Simulation summary

compound  symmetry  case  method  remark  result
hexagonal Pt2Sn3  P63/mmc  Cd_{Sn} (10-fold site), 4.17% Cd  GGA-PBEsol  -  DOS within ~0.4 eV of EF 0.331 states/eV per atom
CoSb2O3Br2  -  Pb_{Sb} in a sheet, 25% Pb  rev-vdW-DF2  not the ground state; doubtful  vacuum work function 5.72 eV
orthorhombic RuCo3Ni3Zn  Fmm2  -  r2SCAN meta-GGA  doubtful: it includes the strain energy of another functional's geometry  mixing energy relative to RuNi6Zn and RuCo6Zn in the P4/mmm structure -15.05 meV per atom
(110)-oriented orthorhombic Cu2HgSnS4 surface  Pmn21  10.1 Å film  N12  -  CBM depth below vacuum 4.24 eV
Ir8Al  I4/mmm  (001) surface, 5.8 Å film  r2SCAN meta-GGA  -  DOS within ~0.2 eV of EF 1.286 states/eV per atom
tetragonal Ti4Co5Cu  P4/mmm  -  r²SCAN+rVV10  doubtful: it includes the strain energy of another functional's geometry  formation energy -0.21 eV/atom
rhombohedral HfTi6Sn4  R-3m  Ti_{Hf}^{0}, 44-atom cell  r²SCAN+SOC  -  DOS within ~0.4 eV of EF 0.964 states/eV per atom
orthorhombic In5GaP4Sb2  C222  In_{P}^{0}, 24-atom cell, from the pure elements  r²SCAN+D3(BJ)-ATM  -  defect formation enthalpy ΔHf 2.15 eV
(100)-oriented monoclinic NaLiZnO2 surface  C2/m  5.3 Å film  r2SCAN meta-GGA  -  specific surface energy 0.55 J m-2
(10-10)-oriented trigonal CaMgPt2Al2 surface  P-3m1  7.6 Å film  r2SCAN meta-GGA  -  ⟨dNN⟩ 2.585 Å; film thickness measured between the outermost atomic centers 6.282 Å; minimum interatomic distance 2.393 Å
(100)-oriented monoclinic MgAg8In2 surface  C2/m  7.2 Å film  vdW-DF-C09  doubtful  DOS within ~0.2 eV of EF 0.314 states/eV per atom
monoclinic In3GaTeS3  Pm  S_{Te}^{0}, 32-atom cell, from the pure elements  HSE06 hybrid DFT  doubtful: it includes the strain energy of another functional's geometry  defect formation enthalpy ΔHf -0.67 eV
(100)-oriented tetragonal Pd2Au2Bi surface  P4/mbm  7.2 Å film  GGA-PBEsol  -  DOS within ~0.2 eV of EF 0.409 states/eV per atom
MgCdSSe  P4/mmm  Zn substituting for Mg, 1 in 8  MACE-MPA-0 (machine-learned potential)  -  energy of substitution 1.55 eV
monoclinic Sr2H3B5O11  C2  V_{B}^{0} (site 1 of 3), 42-atom cell  r2SCAN meta-GGA  -  total spin moment ms of the cell 3 μ_B; largest atomic spin magnetic moment 0.560 μ_B
tetragonal Sr4In2Au6SnGe7  I-42m  -  PET-OMAD-S (machine-learned potential)  -  formation energy -0.51 eV/atom
(110)-oriented tetragonal CrTaC2 surface  P4/mmm  6.5 Å film  GGA-PBEsol  -  specific surface energy 1.63 J m-2
monoclinic IrPt4Pd3  C2/m  -  BEEF-vdW  -  DOS within ~0.4 eV of EF 1.478 states/eV per atom
(100)-oriented tetragonal AcZnPO surface  P4/nmm  18.3 Å film  r²SCAN+D3(BJ)  -  VBM depth below vacuum 3.81 eV
ScSn3  P63/mmc  -  HSE06 hybrid DFT  doubtful: it includes the strain energy of another functional's geometry  formation energy -0.23 eV/atom
TiSnS3Se  Pm  -  PET-OMat-S+D3(BJ) (machine-learned potential)  -  volume per atom 21.3 Å³ per atom
tetragonal Ru2RhNi2Al5  P4mm  -  PET-OMat-S (machine-learned potential)  -  volume per atom 13.0 Å³ per atom
(11-20)-oriented hexagonal BaCaS2 surface  P63/mmc  8.3 Å film  r2SCAN meta-GGA  -  CBM depth below vacuum 1.43 eV
(11-20)-oriented rhombohedral CaHfO3 surface  R-3  8.3 Å film  r2SCAN meta-GGA  -  specific surface energy 1.40 J m-2
Ti8Ir2Ga  C2/m  (110) surface, 8.2 Å film  HISS  -  calculated VBM–CBM gap 0.00 eV
Hf3GeO8  P2/m  Zr substituting for Hf (site 1 of 2), 1 in 6  HSE06 hybrid DFT  -  calculated maximum bandgap in the neighbourhood of the Fermi energy 4.253 eV; calculated HOMO-LUMO gap 4.253 eV
hexagonal Ti2Al  P-62m  Ti_{Al}^{0}, 36-atom cell  SG4  -  DOS within ~0.4 eV of EF 0.871 states/eV per atom
monoclinic La4GaSb  C2/c  V_{Ga}^{0}, 24-atom cell  r2SCAN meta-GGA  -  average outward relaxation of the first-neighbor shell around the defect 0.010 Å; largest displacement magnitude among host-lattice atoms 0.179 Å
Sr11Ca  P4/mmm  neutral Sr vacancy (site 2 of 5), 24-atom cell  r2SCAN meta-GGA  -  average outward relaxation of the first-neighbor shell around the defect -0.013 Å; largest displacement magnitude among host-lattice atoms 0.036 Å
orthorhombic LuBiO3  Pnma  -  GAM  doubtful: it includes the strain energy of another functional's geometry  formation energy -2.08 eV/atom
tetragonal NbRhPtCu  I-4m2  -  r2SCAN meta-GGA  -  DOS within ~0.4 eV of EF 0.406 states/eV per atom
(100)-oriented orthorhombic Sr3SiO surface  Pnma  14.1 Å film  HSE06 hybrid DFT  -  specific surface energy 0.60 J m-2